{"compound": "CuIrLaGe₂", "space_group": "I4̄m2, tetragonal", "method": "r2SCAN", "CIE L*": 71, "a* (CIELAB colour)": 2, "b*": 0.00, "CIELAB chroma C*": 3}
{"compound": "Bi₂Mo₃O₁₂ (dibismuth trimolybdenum dodecaoxide)", "space_group": "C2/c, monoclinic", "method": "r2SCAN", "effective mass of electrons at an angle of 7° to the crystallographic a axis [m₀]": 2.8, "me* (7° from c*) [m₀]": 2.9, "b-axis electron effective mass [m₀]": 7.9}